Simulation summary

Crystal	Symmetry	Functional	Density of states within about 0.4 eV of the Fermi energy [states/eV per atom]
MgAg3ZnGa	P21/m	DFT (PBEsol)	0.254